Computed values

[HSE] CaHOAt in C2/m, (010) face, 8.3 Å slab: film thickness t from the outermost nuclear positions = 7.094 Å, closest atom–atom distance = 0.958 Å
[HSE] TlHBr2 in I4/mcm, (100) face, 11.0 Å slab: film thickness t from the outermost nuclear positions = 10.10 Å, closest atom–atom distance = 1.499 Å
[HSE] CsNaPH in P3m1, (11-20) face, 5.1 Å slab: film thickness t from the outermost nuclear positions = 3.208 Å, closest atom–atom distance = 1.439 Å
[HSE] Ba2OsH6 in Fm-3m, (111) face, 18.4 Å slab: film thickness t from the outermost nuclear positions = 16.14 Å, closest atom–atom distance = 1.736 Å
[HSE] SrHOBr in P63mc, (11-20) surface, 6.2 Å film: film thickness t from the outermost nuclear positions = 5.056 Å, closest atom–atom distance = 0.959 Å
[GGA-PBEsol] K3ReH6 in Fm-3m, (110) surface, 6.0 Å film: film thickness t from the outermost nuclear positions = 4.618 Å, closest atom–atom distance = 1.715 Å
[r²SCAN] HCoO2 in R-3m, (10-10) face, 4.1 Å slab: film thickness t from the outermost nuclear positions = 3.535 Å, closest atom–atom distance = 0.974 Å
[r²SCAN] Rb2CdSbH in P21/m, (010) surface, 7.1 Å film: film thickness t from the outermost nuclear positions = 5.967 Å, closest atom–atom distance = 1.870 Å
[HSE] CaZnAsH in R-3m, (11-20) face, 10.2 Å slab: film thickness t from the outermost nuclear positions = 8.607 Å, closest atom–atom distance = 1.669 Å
[HSE] CsInBiH in P3m1, (11-20) face, 7.1 Å slab: film thickness t from the outermost nuclear positions = 6.279 Å, closest atom–atom distance = 1.793 Å
[HSE] RbGaPH in P3m1, (11-20) face, 3.9 Å slab: film thickness t from the outermost nuclear positions = 2.910 Å, closest atom–atom distance = 1.613 Å
[r²SCAN] Cs2CdAsH in P21/m, (100) surface, 14.5 Å film: film thickness t from the outermost nuclear positions = 11.90 Å, closest atom–atom distance = 1.878 Å
[HSE] Sc2CrH6 in Fm-3m, (111) face, 11.2 Å slab: film thickness t from the outermost nuclear positions = 9.487 Å, closest atom–atom distance = 1.681 Å
[HSE] CsHO in Pnma, (100) face, 8.8 Å slab: film thickness t from the outermost nuclear positions = 8.292 Å, closest atom–atom distance = 0.958 Å
[HSE] Ca2AsH in P4/nmm, (100) face, 4.4 Å slab: film thickness t from the outermost nuclear positions = 4.559 Å, closest atom–atom distance = 2.321 Å
[HSE] NaPbIrH6 in F-43m, (110) face, 5.2 Å slab: film thickness t from the outermost nuclear positions = 4.474 Å, closest atom–atom distance = 1.642 Å
[HSE] Cs5HF4 in I4/m, (110) face, 20.1 Å slab: film thickness t from the outermost nuclear positions = 19.18 Å, closest atom–atom distance = 2.788 Å
[r²SCAN] KGaH2 in Cmcm, (001) face, 18.0 Å slab: film thickness t from the outermost nuclear positions = 16.22 Å, closest atom–atom distance = 1.622 Å
[HSE] LiMgH3 in R-3, (11-20) face, 5.0 Å slab: film thickness t from the outermost nuclear positions = 4.202 Å, closest atom–atom distance = 1.823 Å
[GGA-PBEsol] Ag4Cu in P4/nmm, (100) face, 4.3 Å slab (remark: doubtful: the cell's symmetry or starting geometry may have kept it from a lower structure): film thickness t from the outermost nuclear positions = 2.928 Å
[HSE] Fr2PdH6 in Fm-3m, (110) surface, 12.8 Å film: film thickness t from the outermost nuclear positions = 11.68 Å, closest atom–atom distance = 1.603 Å
[HSE] KSnH in Ama2, (100) surface, 7.0 Å film: film thickness t from the outermost nuclear positions = 4.581 Å, closest atom–atom distance = 1.792 Å
[r²SCAN] CoPtNiSi3 in R3m, (11-20) face, 7.4 Å slab (remark: doubtful: the cells may differ in a second way, such as a distortion that only some of them made, so their differences needn't come from the stated change): film thickness t from the outermost nuclear positions = 6.306 Å
[HSE] CsAuH3 in I4/mmm, (100) face, 6.2 Å slab: film thickness t from the outermost nuclear positions = 5.575 Å, closest atom–atom distance = 1.628 Å